Benchmark for Sb4Te3 (R-3m)

Lattice constant a: calculated: r²SCAN 4.316 Å; r²SCAN+rVV10 4.314 Å; GGA-PBEsol 4.3 Å | expt.: 4.26 Å (laitakarite type)
Lattice constant c: calculated: GGA-PBEsol 40.57 Å; r²SCAN+rVV10 41.98 Å; r²SCAN 43.34 Å | expt.: 41.55 Å (laitakarite type)